Simulation summary

| Formula | System | Method | Remark | Harmonic wavenumber [cm-1] |
|---|---|---|---|---|
| a-SiO2 terminated by OH at an areal density of 4.1 nm⁻² | band of the Hf-O stretch of OH bonded to Hf (one mode per cell) at the reacting site after the step (O)2HfCl2* + H2O → (O)2HfCl(OH)* + HCl (earlier: HfCl4 binds at O-H and loses Cl as HCl, then the grafted group loses Cl as HCl to another O-H), 1.5 nm² cell | PBEsol | such values missed their lab check in r2SCAN+rVV10; one small patch, and a learned potential made the glass; the product may have lower forms; less sure, as it couples to atoms that were held | 717 |